compound & space group & theory & bulk modulus K at the HSE06 level [GPa] & elastic shear modulus μ at the HSE06 level [GPa] & HSE06 Young's modulus [GPa] \\
\hline
CaMgAlPN4 & P31 & DFT-HSE06 & 161 & 106 & 261 \\
Al1 F1 S1 & No. 131 & DFT-HSE06 & 124 & 78 & 194 \\
double perovskite Ba2MgMoO6 & - & DFT-HSE06 & 133 & 80 & 200 \\
ordered Ga0.2Al0.8N & No. 160 & DFT-HSE06 & 210 & 127 & 317 \\